Crystal; Space group; System; Method; Remark; Result
Ti(CH₃)Cl₃ + SiH₃ → Ti(CH₃)Cl₂ + SiH₃Cl (abstraction, gas phase); -; -; CCSD(T)//ωB97X-D3(BJ); the same calculation in ωB97M-V missed its lab check on transition metals' reaction enthalpies; reaction enthalpy at 298 K -40.2 kJ/mol
orthorhombic RhSi; Pnma; Ta in solid solution, Δμ_i ≤ 0 and vacancy E_f ≥ 0 as the only bounds on the rich limits, no limits from other compounds; DFT-r2SCAN; "this method missed its lab check; may not be converged with the cell's size; this route is in doubt"; "equilibrium activation energy of diffusion by Rh vacancies, from its most stable site (Rh-rich) 7.08 eV; equilibrium activation energy of diffusion by Rh vacancies, from its most stable site (Si-rich) 3.84 eV"
rutile TiO₂; -; fluorine incorporated on the oxygen sublattice, N↑ − N↓ equivalent to 0 μB at q = +1 and 1 μB at q = 0; DD-r2SCAN; "depends on the cell's size; the host also self-traps holes; such barriers missed their lab check, and real ones can be far lower"; classical capture barrier from the configuration-coordinate curves (hole capture at charge 0) 1.54 eV
Ru at the Σ5 (001) twist boundary in face-centred cubic Ir; -; areal solute density 1/0.74 nm⁻²; DFT-r2SCAN; not checked against measurements; free-surface segregation energy from a substitutional site in bulk Ir (negative if bound) (solute at its most stable site on either fracture surface) -0.07 eV
amorphous HfO2 between W(110) electrodes with 6.2 more O per nm²; -; "interstitial H (1.2 Å outside the electrode's outer plane; nearest its centre are H at 0.0 Å, W at 1.9 Å and W at 1.9 Å) in a stack"; PBEsol on r2SCAN geometries; "atoms' shifts narrowly missed their lab check; one small model of the interface; the stack has a lower, rebuilt form"; "initial-state O 1s binding-energy shift caused by the defect (one atom 2.9 Å from the defect's centre, the higher in value of 2 sorts there) -0.05 eV; initial-state O 1s binding-energy shift caused by the defect (one atom 3.0 Å from the defect's centre) -0.03 eV; initial-state W 4f binding-energy shift caused by the defect (one atom 3.2 Å from the defect's centre) -0.23 eV; initial-state O 1s binding-energy shift caused by the defect (one atom 3.3 Å from the defect's centre) -0.16 eV; initial-state O 1s binding-energy shift caused by the defect (one atom 3.4 Å from the defect's centre) 0.10 eV; initial-state Hf 4f binding-energy shift caused by the defect (one atom 3.4 Å from the defect's centre) -0.21 eV"
beta-Ga₂O₃; C2/m; gadolinium incorporated on the gallium sublattice, octahedral Ga position, charge q = 0, defect density 1e20 cm⁻³; PBEsol (partly with r2SCAN force constants) + T-matrix and Boltzmann transport; "the same calculation in r2SCAN missed its lab check; the longest shear waves are probably too slow"; mean phonon-defect scattering rate from the force-constant change alone (1 THz) 0.64 ns⁻¹
Si vacancy near the SiO₂/relaxed Si₀.₂₅Ge₀.₇₅(001) interface; -; 1.0 Å into the Si0.25Ge0.75 from interface 1, at a site bonded to 1 Ge + 1 O + 2 Si, Fermi level at the VBM of Si0.25Ge0.75, against Si; DFT-r2SCAN; "one site in one model; includes a wider rearrangement of the stack; its rebonding leaves an atom further out short of a bond; not checked against measurements"; formation energy (charge +1) 2.98 eV
cubic diamond (C); -; substitutional ruthenium, charge -1, spin 1/2, about C3v symmetry, nucleus: C with 4 C at 1.52 to 1.55 Å, 4.03 Å from the atom with the most spin, mean of 3 alike; r2SCAN on HSE06 geometries; -; net spin on the atom (in its Voronoi cell) 0.011 electrons